According to LDA, Ta₄Ni₃PtSi₄ [P4̄3m, #215] (remark: doubtful: it includes the strain energy of another functional's geometry) has a mixing enthalpy with respect to F4̄3m TaPtSi and F4̄3m TaNiSi of 0.281 meV/atom.